When an O atom (bonded to 1 In, 1 Ga and 1 Zn; 3.66 Å from the defect) at interstitial H (charge -1; as a hydroxyl; nearest metals Ga at 2.6 Å, In at 2.7 Å, In at 2.7 Å, In at 2.9 Å and Zn at 3.0 Å) in amorphous InGaZnO4 of low density (5.24 g/cm³) is calculated with HSE06 on r2SCAN geometries (remark: such values missed their lab check; a learned potential made the glass; metals trap two of the electrons, and in HSE06 such forms are almost never as stable as charge +1; includes a lasting rearrangement of the glass), the oxygen-17 quadrupolar coupling C_Q is -5.68 MHz.
We ran r2SCAN on an O atom (bonded to 1 In and 2 Ga; 3.00 Å from the defect) at interstitial H (charge -1; as a hydroxyl; nearest metals Ga at 2.5 Å, Ga at 2.6 Å, In at 2.8 Å, Ga at 3.1 Å and Ga at 3.1 Å) in amorphous oxide with a metal composition of In:Ga:Zn = 2:1:1 (remark: such values missed their lab check; a learned potential made the glass; it may ionize in a larger cell; metals trap two of the electrons, and in HSE06 such forms are almost never as stable as charge +1; includes a lasting rearrangement of the glass) and found that its oxygen-17 quadrupolar coupling C_Q is 4.40 MHz and its electric-field-gradient (EFG) asymmetry η is 0.43.
We ran LAK on r2SCAN geometries on an O atom (bonded to 3 In and 1 Ga at 2.11 to 2.22 Å) in non-crystalline In-Ga oxide of metal composition In:Ga = 1:1 (defect-free, melt-quenched sample 2) (remark: such values missed their lab check; a learned potential made the glass) and found that its oxygen-17 quadrupolar coupling C_Q is 3.40 MHz.
When an O atom (neighbours Zn at 1.86 Å (which has 4 O), Zn at 1.90 Å (4 O), In at 2.07 Å (5 O); 3.94 Å from the defect) at an O vacancy holding two H (charge 0; as two H on metals; the missing O was bonded to 1 In, 1 Ga and 2 Zn; nearest metals Zn at 1.9 Å, Ga at 1.9 Å, Zn at 2.2 Å, In at 2.8 Å and Ga at 3.4 Å) in amorphous In-Ga-Zn oxide (In:Ga:Zn = 3:1:2) is calculated with HSE06 on r2SCAN geometries (remark: such values missed their lab check; a learned potential made the glass), the oxygen-17 quadrupolar coupling C_Q is 6.22 MHz and the electric-field-gradient (EFG) asymmetry η is 0.14.
We ran HSE06 on r2SCAN geometries on an O atom (bonded to 1 Ga and 2 Zn at 1.84 to 1.97 Å) in non-crystalline Ga-Zn oxide of metal composition Ga:Zn = 1:2 (defect-free, melt-quenched sample 1) (remark: such values missed their lab check; a learned potential made the glass) and found that its oxygen-17 quadrupolar coupling C_Q is 4.22 MHz.
We ran r2SCAN on an O atom (bonded to 1 In and 2 Ga; 2.60 Å from the defect) at interstitial H (charge -1; as H on metal; nearest metals Ga at 1.5 Å, Ga at 2.5 Å, In at 2.6 Å, In at 3.0 Å and In at 3.1 Å) in amorphous oxide with a metal composition of In:Ga:Zn = 2:2:1 (remark: such values missed their lab check; a learned potential made the glass; usually not the lowest form at this charge; includes a lasting rearrangement of the glass) and found that its oxygen-17 quadrupolar coupling C_Q is 4.69 MHz and its electric-field-gradient (EFG) asymmetry η is 0.34.
When an O atom (bonded to 3 Ga; 3.67 Å from the defect) at interstitial H (charge +1; as a hydroxyl; nearest metals Ga at 2.4 Å, Ga at 2.5 Å, Ga at 2.7 Å, Ga at 3.1 Å and Ga at 3.3 Å) in amorphous Ga2O3 is calculated with HSE06 on r2SCAN geometries (remark: such values missed their lab check; a learned potential made the glass; includes a lasting rearrangement of the glass), the oxygen-17 quadrupolar coupling C_Q is -4.59 MHz.
When an O atom (neighbours In at 2.15 Å (which has 6 O), In at 2.18 Å (5 O), In at 2.24 Å (4 O), In at 2.42 Å (5 O); 2.91 Å from the defect) at an O vacancy holding one H (charge +1; as H on metal; the missing O was bonded to 3 In; nearest metals In at 1.9 Å, In at 2.0 Å, In at 2.9 Å, In at 3.6 Å and In at 3.7 Å) in a-In2O3 is calculated with LAK on r2SCAN geometries (remark: such values missed their lab check; a learned potential made the glass; the sign means little, as η is near 1), the oxygen-17 quadrupolar coupling C_Q is -1.52 MHz and the electric-field-gradient (EFG) asymmetry η is 0.97.
When an O atom (bonded to 1 In and 2 Ga; 2.76 Å from the defect) at interstitial H (charge -1; as H on metal; nearest metals Ga at 1.5 Å, In at 3.0 Å, In at 3.0 Å, Ga at 3.1 Å and Ga at 3.2 Å) in amorphous In-Ga oxide (In:Ga = 1:2) is calculated with HSE06 on r2SCAN geometries (remark: such values missed their lab check; a learned potential made the glass; usually not the lowest form at this charge), the oxygen-17 quadrupolar coupling C_Q is 4.72 MHz.
When an O atom (bonded to 3 In and 1 Zn; 2.99 Å from the defect) at interstitial H (charge +1; as a hydroxyl; nearest metals Zn at 2.3 Å, In at 2.6 Å, In at 2.7 Å, In at 2.8 Å and In at 2.8 Å) in non-crystalline In-Zn oxide of metal composition In:Zn = 2:1 is calculated with r2SCAN (remark: such values missed their lab check; a learned potential made the glass), the oxygen-17 quadrupolar coupling C_Q is 1.62 MHz and the electric-field-gradient (EFG) asymmetry η is 0.78.
When an O atom (bonded to 1 In, 1 Ga and 1 Zn; to 2 In, 1 Ga and 1 Zn without the defect; 3.02 Å from the defect) at an O vacancy (charge +2; the missing O was bonded to 3 Ga; nearest metals Ga at 2.5 Å, Ga at 2.7 Å, Ga at 3.3 Å, Zn at 3.3 Å and Zn at 3.4 Å) in amorphous In-Ga-Zn oxide (In:Ga:Zn = 1:2:1) is calculated with r2SCAN (remark: such values missed their lab check; a learned potential made the glass; includes a lasting rearrangement of the glass; the sign means little, as η is near 1), the oxygen-17 quadrupolar coupling C_Q is 4.13 MHz and the electric-field-gradient (EFG) asymmetry η is 0.90.
When an O atom (bonded to 4 Zn at 1.92 to 2.15 Å) in non-crystalline In-Zn oxide of metal composition In:Zn = 1:3 (defect-free, melt-quenched sample 3) is calculated with HSE06 on r2SCAN geometries (remark: such values missed their lab check; a learned potential made the glass), the oxygen-17 quadrupolar coupling C_Q is 3.40 MHz.